Calculated properties

| compound | space group | case | method | remark | result |
|---|---|---|---|---|---|
| Zn-doped polar orthorhombic Hf0.5Zr0.5O2 (Pca2₁) with Zn on 3.12% of cation sites and charge-compensating vacancies on 1.56% of O sites | - | unstressed, disorder represented by a single Zr16Hf15ZnO63 quasirandom cell | r²SCAN+rVV10 | - | volumetric mass density 8.065 g cm⁻³; effective polar phonon frequency 305 cm-1 |
| layer-ordered Zr-doped m-HfO2 (P21/c, 75% of cations, consecutive cation planes filled in turn normal to the polar phase's a direction) | - | Zr24Hf8O64 cell at its equilibrium lattice parameters | r²SCAN+rVV10 | - | volumetric mass density 6.916 g cm⁻³; effective polar phonon frequency 349 cm-1 |
| polar orthorhombic (Pca21) Hf0.5Zr0.5O2 with Sb on 6.25% of the cation sites and compensating vacancies on 1.56% of the O sites | - | stress-free, one quasi-random Hf15Zr15Sb2O63 cell | r²SCAN+rVV10 | - | volumetric mass density 8.125 g cm⁻³; effective polar phonon frequency 300 cm-1 |
| Mg-doped polar orthorhombic ZrO2 (Pca2₁) with Mg on 6.25% of cation sites and charge-compensating vacancies on 3.12% of O sites | - | (001) film, 0% epitaxial strain, one Zr30Mg2O62 SQS supercell | r²SCAN+rVV10 | the polar phase is strongly distorted | volumetric mass density 5.800 g cm⁻³; effective polar phonon frequency 247 cm-1 |
| HfN | Fm-3m | random substitution of nitrogen by oxygen, c = 2.9/100 per lattice site, or 6% relative to N sites only | DFT-PBEsol | - | crystallographic density D_x 14.1 g cm⁻³; volumetric strain with respect to the ideal crystal with an equal number of sites (error bar of at least 0.5 percentage points) 0.0 % |
| aluminum and molybdenum co-doped ZrO2, monoclinic P21/c polymorph, 12.5% and 6.25% of cation sites respectively | - | unstressed, disorder represented by a single Zr26Al4Mo2O64 quasirandom cell | r²SCAN+rVV10 | the monoclinic phase is strongly distorted | volumetric mass density 5.595 g cm⁻³; effective polar phonon frequency 330 cm-1 |
| Eu-doped polar orthorhombic Hf0.5Zr0.5O2 (Pca2₁) with Eu on 6.25% of cation sites and charge-compensating vacancies on 1.56% of O sites | - | unstressed, disorder represented by a single Hf15Zr15Eu2O63 quasirandom cell | r²SCAN+rVV10 | - | volumetric mass density 8.184 g cm⁻³; effective polar phonon frequency 301 cm-1 |
| solid Ru(C18H30)(cod) (C18H30 has SMILES CCc1c(CC)c(CC)c(CC)c(CC)c1CC) | - | molecular crystal, space group P-1, 2 formula units per primitive cell | rev-vdW-DF2 | - | mass per unit volume 1.397 g cm⁻³ |
| monoclinic (P21/c) ZrO2 where La and Gd occupy 6.25% and 6.25% of the cation sites and compensating vacancies occupy 3.12% of the O sites | - | unstressed, disorder represented by a single Zr28La2Gd2O62 quasirandom cell | r²SCAN+rVV10 | - | volumetric mass density 5.975 g cm⁻³; effective polar phonon frequency 323 cm-1 |
| hydrogenated amorphous silicon carbonitride (SiCN:H) with 39% H | - | - | r²SCAN+rVV10 | the glass is a bond-switching model | mass density (ρ_m) 1.89 g cm⁻³ |
| strontium-doped HfO2, monoclinic P21/c polymorph, 3.12% cation-site substitution, 1.56% of O sites vacant as compensation | - | Hf31SrO63 SQS supercell, one configuration, matched to the polar phase's (111) plane at +3% biaxial strain, own lowest-energy orientation | r²SCAN+rVV10 | - | volumetric mass density 10.160 g cm⁻³; effective polar phonon frequency 330 cm-1 |
| solid Ti(C12H24N3)2Cl2 (C12H24N3 has SMILES CC(C)N=C([N-]C(C)C)N1CCCCC1) | - | molecular crystal, SG P-1, 2 f.u./primitive cell | rev-vdW-DF2 | - | mass per unit volume 1.272 g cm⁻³ |
| wurtzite GaN with Zn on 4.17% of the cation sites and Si on 4.17% of the cation sites | - | stress-free, one quasi-random Ga44Zn2Si2N48 cell | r²SCAN+rVV10 | - | volumetric mass density 6.050 g cm⁻³; effective polar-mode frequency perpendicular to the c-axis 556 cm-1; effective polar-mode frequency along the c-axis 535 cm-1 |
| orthorhombic (oIII, Pca2_1) ZrO2 with 1.56% of its oxygen sites left vacant without charge compensation | - | epitaxial (001) film, in-plane biaxial strain of 0%, Zr32O63 supercell | r²SCAN+rVV10 | - | volumetric mass density 6.023 g cm⁻³; effective polar phonon frequency 309 cm-1 |
| wurtzite AlN co-doped with B (12.5% of cation sites) and Gd (12.5% of cation sites) | - | unstressed, disorder represented by a single Al36B6Gd6N48 quasirandom cell | r²SCAN+rVV10 | - | volumetric mass density 4.214 g cm⁻³; effective polar-mode frequency perpendicular to the c-axis 575 cm-1; effective polar-mode frequency along the c-axis 552 cm-1 |
| lanthanum-doped ZrO2, monoclinic P21/c polymorph, 6.25% cation-site substitution, 1.56% of O sites vacant as compensation | - | Zr30La2O63 SQS supercell, one configuration, matched to the polar phase's (111) plane at -3% biaxial strain, own lowest-energy orientation | r²SCAN+rVV10 | - | volumetric mass density 6.024 g cm⁻³; effective polar phonon frequency 334 cm-1 |
| HfO2 in the tetragonal P42/nmc phase with 75% zirconium substitution on the cation sublattice | - | unstressed, disorder represented by a single Zr24Hf8O64 quasirandom cell | r²SCAN+rVV10 | - | volumetric mass density 7.207 g cm⁻³; effective polar phonon frequency 195 cm-1 |
| tetragonal (P42/nmc) HfO2:Nd with Nd at a cation-site fraction of 18.8% and compensating V_O at an O-site fraction of 4.69% | - | unstressed, disorder represented by a single Hf26Nd6O61 quasirandom cell | r²SCAN+rVV10 | the tetragonal cell is distorted, and is tetragonal only on average; nearer to cubic than to tetragonal | volumetric mass density 9.783 g cm⁻³; effective polar phonon frequency 244 cm-1 |
| tetragonal (P42/nmc) Hf0.5Zr0.5O2 co-doped with 6.25 at.% La and 6.25 at.% Ta (cation basis) | - | Hf14Zr14La2Ta2O64 SQS supercell, one configuration, matched to the polar phase's (001) plane at -2% biaxial strain, own lowest-energy orientation | r²SCAN+rVV10 | - | volumetric mass density 8.388 g cm⁻³; effective polar phonon frequency 193 cm-1 |
| wurtzite AlN co-doped with Zn (16.7% of cation sites) and Ti (16.7% of cation sites) | - | (0001) film, +1% epitaxial strain, one Al32Zn8Ti8N48 SQS supercell | r²SCAN+rVV10 | - | volumetric mass density 3.832 g cm⁻³; effective polar-mode frequency perpendicular to the c-axis 598 cm-1; effective polar-mode frequency along the c-axis 520 cm-1 |
| lanthanum-doped ZrO2, monoclinic P21/c polymorph, 12.5% cation-site substitution, 3.12% of O sites vacant as compensation | - | Zr28La4O62 SQS supercell, one configuration, matched to the polar phase's (001) plane at -2% biaxial strain, own lowest-energy orientation | r²SCAN+rVV10 | - | volumetric mass density 6.029 g cm⁻³; effective polar phonon frequency 306 cm-1 |
| wurtzite Al0.75Sc0.25N doped with O (6.25% of anion sites), charge-compensated by cation vacancies (2.08% of cation sites) | - | (0001) film, -3% epitaxial strain, one Al35Sc12N45O3 SQS supercell | r²SCAN+rVV10 | - | volumetric mass density 3.446 g cm⁻³; effective polar-mode frequency perpendicular to the c-axis 653 cm-1; effective polar-mode frequency along the c-axis 560 cm-1 |
| solid Mo(C4H6F3O)4O (C4H6F3O has SMILES CC(C)([O-])C(F)(F)F) | - | molecular crystal, space group P-1, hypothetical packing copied from the W analogue | rev-vdW-DF2 | - | mass per unit volume 1.800 g cm⁻³; lowest optic mode frequency at the Brillouin-zone centre 13 cm-1 |
| solid Zr(C14H18Si2)(NEt2)2 (C14H18Si2 has SMILES C[Si]1(C)c2ccc[c-]2[Si](C)(C)c2ccc[c-]21) | - | molecular crystal, SG P21/c, 4 f.u./primitive cell | rev-vdW-DF2 | - | mass per unit volume 1.382 g cm⁻³; unique-axis lattice constant 9.076 angstrom |